Computed values

Task: estimate the r2SCAN meta-GGA result for BaHfBi₂ (R3̄m).
Answer: density 8.892 g/cm3, avg. NN distance rNN 3.151 angstrom, unit cell dimension a 4.457 angstrom, c 23.90 angstrom and Bi-site bond length averaged over the 3 nearest neighbours 3.033 angstrom